With SevenNet-l3i5 (machine-learned potential), we obtain for Ba2TcSe4 [I4/mmm] (remark: doubtful: it relaxed to a cell whose proportions differ from the given one's by over 8%; without LO-TO splitting) a highest zone-center phonon of 169 cm-1.
Calculations on KNaTa2O6 (potassium sodium tantalum oxide) [Amm2] ((001) in-plane biaxial strain of +4.5%, no out-of-plane cell relaxation) with DFT (PBEsol) (remark: without LO-TO splitting) yield a highest zone-center phonon of 688 cm-1.
With MACE-MPA-0 (machine-learned potential), we obtain for Ca2ScCu4Ge3 [P-4m2] (remark: without LO-TO splitting) a highest zone-center phonon of 233 cm-1.
With PET-OMat-S (machine-learned potential), we obtain for Lu3CAs [Cmcm] (remark: without LO-TO splitting) a highest zone-center phonon of 488 cm-1.